Within GGA-PBEsol, U2AsN2 (P-3m1) is found to have a volume per atom of 16.4 Å^3/atom.
NiSr2O3Cl(100) (P4/nmm) (thickness t = 5.7 Å) was studied in r2SCAN+rVV10, where its magnetic moment per atom equals 0.19 μB/atom.